trigonal GaIn5P5Sb [P3m1, no. 156] was studied in PBEsol, where its density equals 4.917 g/cm³, its mean distance to the nearest neighbour equals 2.526 Å, its lattice constant a equals 4.164 Å, its lattice constant c equals 20.70 Å and its mean distance from the P site to its 4 nearest neighbours equals 2.532 Å.
Within PBE, cubic sodium magnesium fluoride is found to have a density of 2.822 g/cm³, a mean distance to the nearest neighbour of 2.136 Å, a lattice constant a of 3.944 Å and a mean distance from the Na site to its 12 nearest neighbours of 2.789 Å. In the lab, it shows a = 3.955 Å (perovskite, high-temperature form, above 900 C). In the lab, NaMgF3 (neighborite, perovskite type, Pcmn, Pnma) shows a density of 3.058 g/cm³ (X-ray density).
Within PBEsol, monoclinic nickel cadmium selenide (Ni3Cd3Se4) [Pm, no. 6] is found to have a density of 7.115 g/cm³, a mean distance to the nearest neighbour of 2.453 Å, a lattice constant a of 6.204 Å, a lattice constant b of 3.837 Å, a lattice constant c of 8.235 Å and a β of the conventional cell of 99.16 °.
Within PBEsol, trigonal hafnium zirconium vanadium oxide (HfZrVO6) [P3m1, no. 156] is found to have a density of 7.671 g/cm³, a mean distance to the nearest neighbour of 2.091 Å, a lattice constant a of 3.507 Å, a lattice constant c of 8.468 Å and a mean distance from the V site to its 8 nearest neighbours of 2.074 Å.
Within r2SCAN+D3(BJ), GaB5N6 [P-62m] is found to have a density of 3.007 g/cm³, a mean distance to the nearest neighbour of 1.487 Å, a lattice constant a of 4.532 Å, a lattice constant c of 6.451 Å and a mean distance from the Ga site to its 3 nearest neighbours of 1.757 Å.
orthorhombic KGe3P3 [Pmc2_1, no. 26] was studied in LDA, where its density equals 3.460 g/cm³, its mean distance to the nearest neighbour equals 2.452 Å, its lattice constant a equals 3.612 Å, its lattice constant b equals 8.931 Å, its lattice constant c equals 10.41 Å and its mean distance from the K site to its 6 nearest neighbours equals 3.253 Å.
tetragonal cerium iron iridium phosphide (CeFeIrP2) [I-4m2, no. 119] was studied in PBE, where its density equals 9.334 g/cm³, its mean distance to the nearest neighbour equals 2.461 Å, its lattice constant a equals 3.878 Å and its mean distance from the Ir site to its 4 nearest neighbours equals 2.305 Å.
monoclinic ordered In0.5Sc0.5N [Cm, no. 8] was studied in PBEsol, where its density equals 5.299 g/cm³, its mean distance to the nearest neighbour equals 2.105 Å, its lattice constant a equals 12.41 Å, its lattice constant b equals 3.543 Å, its lattice constant c equals 6.107 Å and its β of the conventional cell equals 118.8 °.
Within PBE+D3(BJ), 3R-tantalum diselenide is found to have a density of 8.831 g/cm³, a mean distance to the nearest neighbour of 2.595 Å, a lattice constant a of 3.425 Å, a lattice constant c of 18.82 Å and a mean distance from the Se site to its 3 nearest neighbours of 2.596 Å. In experiments on it, the density is 8.6 g/cm³ (3R) and a = 3.437 Å (3R).
Within PBE, tetragonal ordered NaTa0.5Nb0.5O3 [P4/mmm, no. 123] is found to have a density of 5.488 g/cm³, a mean distance to the nearest neighbour of 2.152 Å, a lattice constant a of 5.625 Å, a lattice constant c of 3.977 Å and a mean distance from the Na site to its 12 nearest neighbours of 2.812 Å.
NaBiRu2O6 [Cmm2] was studied in PBE, where its density equals 7.056 g/cm³, its mean distance to the nearest neighbour equals 2.041 Å, its lattice constant a equals 8.002 Å, its lattice constant b equals 8.260 Å, its lattice constant c equals 3.775 Å and its shortest distance from Ru to another atom equals 1.870 Å.
Within PBEsol, GaLuO3 [P63/mmc] is found to have a density of 7.564 g/cm³, a mean distance to the nearest neighbour of 2.102 Å, a lattice constant a of 3.448 Å, a lattice constant c of 12.48 Å and a mean distance from the Ga site to its 6 nearest neighbours of 2.177 Å. In the lab, GaLuO3 (phase not stated) shows a density of 8.8 g/cm³.